Simulation summary

O loss from adsorbed N2O to give N2* and O* on Ir(111) after preadsorption of 1.9 C5H5 per nm², 1.61 nm² cell by r2SCAN+rVV10//rev-vdW-DF2 (remark: the same calculation in rev-vdW-DF2 missed its lab check on clean surfaces' barriers; the layer has a lower arrangement that the search missed; counts from the reactant's rearranged layer; the top may be too high, as its layer is in a higher form than the reactant's; the clean surface's cell may differ in width) => ΔETS relative to the clean surface (gas-phase reference for both) -0.19 eV